{"formula": "Al1 Os1", "sg": "Pm-3m", "case": "solute Ru atoms, rich limits set by the pure elements or spontaneous vacancies, ignoring other compounds", "xc": "PBEsol on r2SCAN geometries", "remark": "the same calculation in r2SCAN missed its lab check; this route is in doubt", "equilibrium activation energy for diffusion by the Os vacancy mechanism, relative to its most stable site (Os-rich limit) [eV]": 4.34, "activation energy for Al-vacancy-mediated diffusion at equilibrium under Os-rich conditions, referenced to the most stable site [eV]": 7.84, "activation energy for Os-vacancy-mediated diffusion at equilibrium under Al-rich conditions, referenced to the most stable site [eV]": 3.63, "equilibrium activation energy for diffusion by the Al vacancy mechanism, relative to its most stable site (Al-rich limit) [eV]": 9.96}